{"formula": "Pt6NiSc", "sg": "P4/mmm", "xc": "r2SCAN meta-GGA", "quadrupole coupling size (Ni) [MHz]": 10.3, "highest NQR line (Ni) [MHz]": 5.88}
{"formula": "Bi2GeO5", "sg": "C2/c", "case": "conduction-band electrons", "xc": "HSE06 + SOC", "highest power factor over relaxation time (900 K) [×10¹⁰ W/(m K² s)]": 13}
{"formula": "Al2Ir2NiFeV2", "sg": "P-4m2", "xc": "r2SCAN + SOC", "orbital moments (spins along c, Fe) [μB]": 0.027, "orbital moments (spins along c, Ni) [μB]": 0.021, "orbital moments (spins along a, Fe) [μB]": 0.025, "orbital moments (spins along a, Ni) [μB]": 0.020}
{"formula": "AuRhGd2", "sg": "Amm2", "xc": "r2SCAN meta-GGA", "field gradient Vzz (Au) [×10²¹ V/m²]": 15.9, "field gradient's asymmetry (Au)": 0.64, "quadrupole coupling size (Au) [MHz]": 211, "highest NQR line (Au) [MHz]": 112}
{"formula": "10H-SiC", "sg": "P3m1", "case": "conduction-band electrons", "xc": "r2SCAN + SOC", "Seebeck coefficient at 900 K (doping 1e+18 per cm³) [μV/K]": -644, "Seebeck coefficient at 900 K (doping 1e+19 per cm³) [μV/K]": -446, "Seebeck coefficient at 900 K (doping 1e+20 per cm³) [μV/K]": -252, "Seebeck coefficient at 900 K (doping 1e+21 per cm³) [μV/K]": -86}
{"formula": "Au2CsPSe4", "sg": "I222", "xc": "r2SCAN+rVV10", "field gradient Vzz (Au) [×10²¹ V/m²]": -42.2, "field gradient's asymmetry (Au)": 0.29}
{"formula": "Pt2PdF9", "sg": "C2", "xc": "r2SCAN meta-GGA", "electron effective mass [m_e]": 1.70}
{"formula": "OsCuBa2O6", "sg": "I4/mmm", "xc": "r2SCAN meta-GGA", "Curie temperature [K]": 179, "magnon bandwidth [meV]": 124, "spin wave stiffness [meV Å²]": 193, "exchange stiffness [pJ/m]": 1.6}
{"formula": "AuPt2Ba5", "sg": "Cmcm", "case": "Au-197 Moessbauer spectrometry", "xc": "r2SCAN meta-GGA", "quadrupole splitting (Au) [mm/s]": -0.11, "field gradient Vzz (Au) [×10²¹ V/m²]": -0.94, "field gradient's asymmetry (Au)": 0.97}
{"formula": "Co2Ni2Pt", "sg": "C2/m", "xc": "r2SCAN + SOC", "magnetic anisotropy constant [MJ/m³]": 0.70, "magnetic anisotropy energy [meV per magnetic atom]": 0.064, "magnetic anisotropy field [T]": 1.6, "magnetic hardness parameter": 0.83, "bound on the energy product [kJ/m³]": 255}
{"formula": "AuYSrS3", "sg": "Cmcm", "xc": "r2SCAN meta-GGA", "field gradient Vzz (Au) [×10²¹ V/m²]": 13.4, "field gradient's asymmetry (Au)": 0.98, "quadrupole coupling size (Au) [MHz]": 177, "highest NQR line (Au) [MHz]": 102}
{"formula": "Rh4Ni4Cr3", "sg": "Immm", "xc": "r2SCAN meta-GGA", "nearest neighbours (Ni–Ni) [Å]": 2.51, "nearest neighbours (Ni–Rh) [Å]": 2.52, "nearest neighbours (Cr–Ni) [Å]": 2.55, "nearest neighbours (Cr–Rh) [Å]": 2.56}